{"compound": "As2CsNaPt", "space_group": "C2/c", "system": "V(As)^0, pure-element reservoirs, 30-atom supercell", "method": "r2SCAN", "defect formation energy [eV]": 1.91}
{"compound": "(110) SeTe2Y3 surface", "space_group": "I4/mmm", "system": "8.9 Å thin film", "method": "r2SCAN+SOC", "remark": "doubtful: it includes the strain energy of another functional's geometry", "surface energy γ [J m⁻²]": 0.44}
{"compound": "Mg6ZnGa", "space_group": "I4/mmm", "system": "Li substituting for Ga, 1 in 5", "method": "HSE06", "density of states N(E) averaged over approximately EF ± 0.4 eV [states/eV per atom]": 0.333}
{"compound": "C3Hf2V", "space_group": "I4/mmm", "method": "PBEsol", "atomic volume [A^3/atom]": 11.2}
{"compound": "MoSe5Te3W3", "space_group": "P1", "system": "Se(Te)^0 (next to 3 W), pure-element reservoirs, 24-atom supercell", "method": "optB88-vdW", "remark": "doubtful: it includes the strain energy of another functional's geometry", "defect formation energy [eV]": -0.92}
{"compound": "AlGa2InS6", "space_group": "C2/c", "system": "V(S)^0 (next to 1 Al, 1 Ga and 1 In), pure-element reservoirs, 40-atom supercell", "method": "vdW-DF", "remark": "doubtful: it includes the strain energy of another functional's geometry", "defect formation energy [eV]": 1.40}
{"compound": "oP10-iron tetraboride", "system": "C(B) (6-fold site), 1-in-32 replacement", "method": "r2SCAN", "lattice parameter a [Å]": 4.589, "lattice constant b [Å]": 5.209, "unit-cell parameter c [Å]": 2.974, "mean distance between the dopant and the closest atom [Å]": 1.661, "ΔV/V (per-atom volumes) [%]": 0.085}
{"compound": "Au2GaZr", "system": "(110) film, film thickness ~9 Å", "method": "PBEsol", "vacuum work function [eV]": 4.71}
{"compound": "cadmium gallium oxide (CdGa2O4)", "space_group": "Ama2", "system": "Cl(O) (site 1 of 3), 1-in-24 replacement", "method": "r2SCAN", "lattice parameter a [Å]": 8.490, "lattice constant b [Å]": 8.592, "unit-cell parameter c [Å]": 5.332, "average nearest-neighbor distance at the 2-coordinate dopant site [Å]": 2.364, "ΔV/V (per-atom volumes) [%]": 4.614}
{"compound": "Ca5F2N4Nb", "space_group": "Amm2", "system": "Bi(Nb), 1-in-4 replacement", "method": "PET-OMat-S (machine-learned potential)", "energy of substitution [eV]": 3.89}
{"compound": "(010) K2PbSe4Sn2 surface", "space_group": "C2/m", "system": "6.2 Å thin film", "method": "MACE-MPA-0+D3(BJ) (machine-learned potential)", "surface energy γ [J m⁻²]": 0.49}
{"compound": "B2 MoW", "system": "Nb(W), 1-in-16 replacement", "method": "r2SCAN", "lattice parameter a [Å]": 3.163, "average nearest-neighbor distance at the 8-coordinate dopant site [Å]": 2.756, "ΔV/V (per-atom volumes) [%]": 0.382}